Simulation summary

Crystal, Symmetry, Case, Functional, Remark, Result
In2SbSe, P4/mmm, on the lattice of In2SbTe, TM, -, calculated band gap 0.0 eV
orthorhombic BaAsF, "Cmcm, no. 63", (001)-plane biaxial strain: -1%, HSE06 hybrid DFT, without LO-TO splitting, highest zone-center phonon 250 cm-1
Ti3NbCo4Ni2Al2, Cm, -, DFT (PBEsol), -, formation energy -0.4 eV/atom
In5As4Sb, I-4m2, -, HSE06 hybrid DFT, -, calculated band gap 0.2 eV